DFT results

When Hf-site Mo (13-fold site) in Hf6CoGa2 in P-62m (8.33% Mo) is calculated with r2SCAN, the lattice constant a is 7.664 Å, the lattice constant c is 3.297 Å, the mean distance from the doped site to its 13 nearest neighbours is 3.058 Å and the change in volume per atom is -2.290 %.

When Sr3Cu2Sn4 in C2/m is calculated with r2SCAN, the lattice constant a is 12.42 Å, the lattice constant b is 4.568 Å, the lattice constant c is 9.252 Å, the density is 5.527 g/cm³, the mean distance to the nearest neighbour is 2.835 Å and the β of the conventional cell is 97.99 °.

We ran r2SCAN on Cr-site Sb in WCr4Ga in F-43m (1 in 16) and found that its lattice constant a is 6.797 Å, its mean distance from the doped site to its 6 nearest neighbours is 2.519 Å and its change in volume per atom is 3.700 %.

When Pt-site Ir in RhPtCuAl in F-43m (1 in 8) is calculated with r2SCAN, the lattice constant a is 5.965 Å, the mean distance from the doped site to its 8 nearest neighbours is 2.565 Å and the change in volume per atom is -0.230 %.

We ran r2SCAN on Zr3O2 in R-3c and found that its lattice constant a is 5.605 Å, its lattice constant c is 15.87 Å, its density is 7.054 g/cm³, its mean distance to the nearest neighbour is 2.257 Å and its mean distance from O to its 6 nearest neighbours is 2.287 Å.

We ran r²SCAN+rVV10 on W-site Mg in 2H-tungsten ditelluride in P6_3/mmc (1 in 8) and found that its lattice constant a is 3.556 Å, its lattice constant c is 14.42 Å, its mean distance from the doped site to its 6 nearest neighbours is 2.870 Å and its change in volume per atom is 2.421 %.

When YRuGa in P-6m2 is calculated with r2SCAN, the lattice constant a is 4.330 Å and the lattice constant c is 3.601 Å.

We ran r2SCAN on Cs-site Ba in cesium calcium bromide in Cmcm (1 in 6) and found that its lattice constant a is 4.368 Å, its lattice constant b is 14.57 Å, its lattice constant c is 11.13 Å, its mean distance from the doped site to its 8 nearest neighbours is 3.467 Å and its change in volume per atom is -2.149 %.

We ran r2SCAN on O-site C (5-fold site) in cadmium stannate in Pbam (1 in 16) and found that its lattice constant a is 5.587 Å, its lattice constant b is 10.04 Å, its lattice constant c is 3.209 Å, its mean distance from the doped site to its 5 nearest neighbours is 2.326 Å and its change in volume per atom is 1.385 %.

We ran r2SCAN on V2W3CN4 in Amm2 and found that its lattice constant a is 2.773 Å, its lattice constant b is 2.839 Å and its lattice constant c is 24.42 Å.

We ran r2SCAN on SrBi2HfO6 in R3 and found that its lattice constant a is 6.001 Å and its lattice constant c is 15.04 Å.

We ran r2SCAN on Mg4CdZn3O8 in P1 and found that its lattice constant a is 3.293 Å, its lattice constant b is 6.183 Å and its lattice constant c is 10.21 Å.

We ran r2SCAN on Rh-site Pd (next to 6 Rh and 6 Ru) in Ru3RhPt in P3m1 (16.7% Pd) and found that its lattice constant a is 2.720 Å, its lattice constant c is 21.80 Å, its mean distance from the doped site to its 12 nearest neighbours is 2.717 Å and its change in volume per atom is 0.303 %.

We ran r²SCAN+D3(BJ) on Se-site P in WMoS3Se in P-3m1 (1 in 6) and found that its lattice constant a is 3.202 Å, its lattice constant c is 24.77 Å, its mean distance from the doped site to its 3 nearest neighbours is 2.409 Å and its change in volume per atom is -1.126 %.

We ran r2SCAN on Si substituting for Ga (6-fold site) in SrNiGa3 in I4mm (6.67% Si) and found that its lattice constant a is 4.287 Å, its lattice constant c is 10.32 Å, its mean distance from the doped site to its 2 nearest neighbours is 2.301 Å and its change in volume per atom is -0.693 %.

We ran r2SCAN on vanadium-site Cr in Ta2V3Mo in R-3m (1 in 12) and found that its lattice constant a is 5.086 Å, its lattice constant c is 12.34 Å, its mean distance from the doped site to its 6 nearest neighbours is 2.511 Å and its change in volume per atom is -0.464 %.